chemisorbed O atom on cyclopentadienyl-modified Ru(10-15) (1.8 ligands/nm²), slab cell with a surface area of 1.69 nm² / optB88-vdW//rev-vdW-DF2 (remark: the same calculation in rev-vdW-DF2 missed its lab check on clean surfaces) / formation energy ΔEf with respect to gaseous H2O and H2 -0.96 eV
cyclo[CCHCHCHCH]* on Ir(100) / rev-vdW-DF2 (remark: this method missed its lab check) / formation energy ΔEf with respect to gaseous CH4 and H2 4.09 eV
Zr(CH3NCH2)(N(CH3)2)3 adsorbed on Al-terminated D023-ZrAl3(110) / RPBE//rev-vdW-DF2 (remark: the same calculation in rev-vdW-DF2 missed its lab check) / ΔEf [Zr(s), CH4(g), NH3(g), H2(g) reference] 7.48 eV
CH3C(O)CHCHCHCH adsorbed on Pt(111) / rev-vdW-DF2 (remark: this method missed its lab check) / ΔEf (vs. CH4(g), H2O(g), H2(g)) 5.32 eV
H interstitial near the interface between Al2O3 and In-terminated InP(001), 0.3 Å into the InP from interface 2, the lower cation-terminated (001) face of InP against Al2O3, bonded to 1 O at charge +1, bonded to 1 O at charge -1, Fermi level at the VBM of InP, against H2 molecules / r2SCAN (remark: one site in one model; includes a wider rearrangement of the stack; the H stays a proton, with its electrons on the stack's own atoms; not checked against measurements) / E^f (q = 0) 0.08 eV
self-trapped holes (a peroxide at charge +2) in amorphous In-Zn oxide (In:Zn = 5:1), mean over sites at the top of the valence band, Fermi level at the conduction band minimum, against the perfect film / HSE06 (remark: a learned potential made the glass; not checked against measurements, and a related check on crystals missed) / defect formation energy E^f[X^q] for q = +2 1.84 eV
interstitial O near the interface of orthorhombic Hf0.5Zr0.5O2(100) on amorphous Al2O3, 4.7 Å into the orthorhombic Hf0.5Zr0.5O2 from interface 2, bonded to 1 Hf + 2 Zr at charge 0, bonded to 2 Hf + 2 Zr at charge -2, Fermi level at the VBM of orthorhombic Hf0.5Zr0.5O2, against O2 molecules / r2SCAN (remark: one site in one model; the defect moves or rebonds away from this site; not checked against measurements) / E^f (q = 0) 1.47 eV
interstitial H near the Al2O3/Ge(001) interface, 0.2 Å into the Ge from interface 1, the upper (001) face of Ge against Al2O3, bonded to 1 O at charge +1, bonded to 1 Ge at charge -1, Fermi level at the VBM of Ge, against H2 molecules / r2SCAN (remark: one site in one model; not checked against measurements) / E^f (q = -1) 0.52 eV
CH3C(CH3)CH3 adsorbed on Al/Ru-terminated RuAl(110) / optB88-vdW//rev-vdW-DF2 (remark: the same calculation in rev-vdW-DF2 missed its lab check; some starts fell apart, so it may be short-lived) / formation energy ΔEf with respect to gaseous CH4 and H2 2.25 eV
C substituting for Si close to the interface between SiO2 and 4H-SiC(11-20), 2.1 Å into the amorphous SiO2 from interface 2, at a site bonded to 4 O, Fermi level at the VBM of 4H-SiC, against graphite and Si / HSE06 (remark: one site in one model; not converged with the cell's size; not checked against measurements) / E^f (q = +2) 5.64 eV
CH3CCH2 on the Al/Cu-terminated (101) facet of the θ phase of CuAl2 / optB88-vdW//rev-vdW-DF2 (remark: the same calculation in rev-vdW-DF2 missed its lab check) / formation energy ΔEf with respect to gaseous CH4 and H2 2.48 eV
Ge on Si's site near the interface of pseudomorphic Si0.75Ge0.25 on Si(001), 7.5 Å into the Si from interface 1, at a site bonded to 4 Si, Fermi level at the VBM of Si0.75Ge0.25, against Ge and Si / r2SCAN (remark: one site in one model; not checked against measurements) / E^f (q = 0) 0.03 eV
CH3O(ads) on Rh(111) with an initial acetylacetonate coverage of 1.9 per nm², 1.57 nm² cell, acac: acetylacetonate / optB88-vdW//rev-vdW-DF2 (remark: the same calculation in rev-vdW-DF2 missed its lab check on clean surfaces) / ΔEf (vs. CH4(g), H2O(g), H2(g)) 0.69 eV
Co(CO)2 adsorbed on Al/Co-terminated CoAl(110) precovered with 6.6 CO per nm², 0.91 nm² cell / optB88-vdW//rev-vdW-DF2 (remark: the same calculation in rev-vdW-DF2 missed its lab check on clean surfaces; the program warned about an electronic state; the layer rearranges into a higher form than its reference, and a lower one may exist) / ΔEf [Co(s), CH4(g), H2O(g), H2(g) reference] 3.16 eV
interstitial oxygen near the interface between amorphous HfO2 and monolayer WS2, 0.1 Å into the monolayer WS2 from interface 1, bonded to 1 S at charge 0, bonded to 1 H + 1 Hf at charge -2, Fermi level at the VBM of monolayer WS2, against O2 molecules / HISS (remark: one site in one model; its depth differs with its charge; not checked against measurements) / E^f (q = -1) 1.61 eV
a Ge vacancy near the interface of SiO2 on Ge(001), 7.7 Å into the Ge from interface 1, at a site bonded to 4 Ge, Fermi level at the VBM of Ge, against Ge / HSE06 (remark: one site in one model; not checked against measurements) / E^f (q = -4) 5.00 eV
atomic Si adsorbed on Si-terminated TaSi2(10-12) precovered with 11.8 Si per nm², slab cell with a surface area of 1.53 nm² / rev-vdW-DF2 (remark: this method missed its lab check on clean surfaces; the surface itself rearranges) / formation energy ΔEf with respect to gaseous SiH4 and H2 -0.18 eV / adsorption energy penalty vs. the clean surface (positive = weaker binding) 0.16 eV
near-interface P vacancy, HfO2 on In-terminated (001) InP, 2.0 Å into the InP from interface 2, the lower cation-terminated (001) face of InP against HfO2, at a site bonded to 4 In, Fermi level at the VBM of InP, against black P / r2SCAN (remark: one site in one model; includes a wider rearrangement of the stack; not checked against measurements) / E^f (q = 0) 2.70 eV / E^f (q = -1) 3.63 eV
atomic H adsorbed on Si-terminated PtSi(011) (axes b < a < c) precovered with 7.6 F per nm², 1.58 nm² cell / RPBE//rev-vdW-DF2 (remark: the same calculation in rev-vdW-DF2 missed its lab check on clean surfaces; the surface itself rearranges; the layer rearranges into a lower form than its reference; an adsorbed state may be short-lived; the layer has a lower arrangement that the search missed; may include a further rebuilding of the surface) / formation energy E_f with respect to gaseous H2 0.15 eV / adsorption energy penalty vs. the clean surface (positive = weaker binding) 0.75 eV
hydrogen interstitial defect in amorphous In-Ga-Mg oxide of metal composition In:Ga:Mg = 1:1:1, average for 5 sites where 2 In and 1 Mg surround the hydroxyl oxygen, Fermi energy at the conduction band edge, chemical potential set by ½H2 / HSE06 (remark: a learned potential made the glass; not checked against measurements) / defect formation energy E^f[X^q] for q = +1 -0.23 eV
interstitial hydrogen close to the interface of o-Hf0.5Zr0.5O2(100) with amorphous SiO2, 6.4 Å into the amorphous SiO2 from interface 1, bonded to 1 O at charge +1, bonded to 1 Si at charge -1, Fermi level at the VBM of orthorhombic Hf0.5Zr0.5O2, against H2 molecules / r2SCAN (remark: one site in one model; not checked against measurements) / E^f (q = +1) -1.66 eV
near-interface N_O in an a-Al2O3/a-InGaZn4O7 stack, 0.0 Å into the amorphous Al2O3 from interface 1, at a site bonded to 2 Al + 2 Zn, Fermi level at the VBM of amorphous InGaZn4O7, against N2 molecules and O2 molecules / HSE06 (remark: one site in one model; not converged with the cell's size; not checked against measurements) / E^f (q = +1) 3.27 eV
CH3C(O)CC(CH3)O(ads) on O-precovered Mo(110) with an O areal density of 11.4 × 10^14 cm⁻², slab cell with a surface area of 1.75 nm² / rev-vdW-DF2 (remark: this method missed its lab check on clean surfaces; the layer has a lower arrangement that the search missed) / ΔEf (vs. CH4(g), H2O(g), H2(g)) 3.76 eV
CC(O)CHC(CF2)O on the Al/Cu-terminated η2-CuAl(001) surface, with a the longest and b the shortest cell axis / r²SCAN+rVV10//rev-vdW-DF2 (remark: the same calculation in rev-vdW-DF2 missed its lab check) / formation energy (gas-phase reference states: CH4, H2O, HF, H2) 7.53 eV